Simulation summary

La on Ca's site in SrCa2P2 in P-3m1 (in the growth that favours it most) was studied in r2SCAN+rVV10 with HSE06 band edges (remark: further charges may be stable), where its formation energy ΔEf with the Fermi level at the center of the bandgap equals 0.08 eV.
The (010) facet of NiCu2F5 in Cmcm, #63 (2 F termination above 2 Cu) was studied in DFT (r2SCAN), where its mean tensile surface stress (τ11 + τ22)/2 equals 0.0 N/m.
Within hybrid DFT (HSE06), the (110) facet of In2Sr5P6 in Pbam, #55 (a half-occupied layer of Sr termination above P, from the bulk band edges) is found to have an E_vac − E_VBM of 2.88 eV.
The (210) facet of cubic perovskite NbSrO3 in Pm-3m, #221 (a half-occupied layer of NbO2 termination above SrO) was studied in DFT (r2SCAN), where its WF equals 3.14 eV.